crystal  functional  remark  result
F-43m ZnTe(100) on F-43m CuI(100), fit 2  HSE06  not checked against measurements  valence band step from CuI to ZnTe -0.47 eV; conduction band step from CuI to ZnTe -0.97 eV
I-42d AgAlTe2(110)/F-43m InAs(110) heterointerface, lattice match 2  r²SCAN+rVV10 with HSE06 band edges  this method missed its lab check  valence band step from InAs to AgAlTe2 -0.24 eV; conduction band step from InAs to AgAlTe2 1.43 eV
Fdd2 PdF4(110)/P-3m1 AgScSe2(10-10) heterointerface  r²SCAN+rVV10 with HSE06 band edges  -  valence band step from AgScSe2 to PdF4 -2.27 eV; conduction band step from AgScSe2 to PdF4 -0.66 eV
I41/a NbO2(100)/P213 FeSi(110) heterointerface  r²SCAN+rVV10 with HSE06 band edges  -  valence band step from FeSi to NbO2 -0.46 eV; conduction band step from FeSi to NbO2 -0.40 eV
I-42d CdSnAs2(100) on F-43m GaSb(100), fit 2  HSE06  not checked against measurements  valence band step from GaSb to CdSnAs2 -0.47 eV; conduction band step from GaSb to CdSnAs2 -0.93 eV
R-3m Th3N4(0001)/P-62m CaAgP(0001) heterointerface  r²SCAN+rVV10 with HSE06 band edges  -  valence band step from CaAgP to Th3N4 -2.25 eV; conduction band step from CaAgP to Th3N4 -0.15 eV
Pnma GeSe(001)/P-4m2 AlGaAs2(001) [zincblende (100)] heterointerface  r²SCAN+rVV10 with HSE06 band edges  -  valence band step from AlGaAs2 to GeSe 0.05 eV; conduction band step from AlGaAs2 to GeSe -0.37 eV
I-42d CuGaSe2(110)/I-42d CuInS2(110) heterointerface  r²SCAN+rVV10 with dielectric-dependent hybrid r²SCAN band edges  -  valence band step from CuInS2 to CuGaSe2 0.21 eV
F-43m ZnS(110)/Fd-3m C(110) heterointerface  r²SCAN+rVV10 with HSE06 band edges  -  valence band step from C to ZnS -0.63 eV; conduction band step from C to ZnS -2.53 eV
P-3m1 MgAl2C2(0001)/F-43m InAs(110) heterointerface  r²SCAN+rVV10 with HSE06 band edges  -  valence band step from InAs to MgAl2C2 0.05 eV; conduction band step from InAs to MgAl2C2 2.29 eV
R3c BiAlO3(11-20)/Fm-3m CaF2(110) heterointerface  r²SCAN+rVV10 with HSE06 band edges  -  valence band step from CaF2 to BiAlO3 2.94 eV
P-421m BaSe3(001) on Fd-3m La2Zr2O7(110)  r²SCAN+rVV10 with HSE06 band edges  -  valence band step from La2Zr2O7 to BaSe3 1.26 eV; conduction band step from La2Zr2O7 to BaSe3 -2.43 eV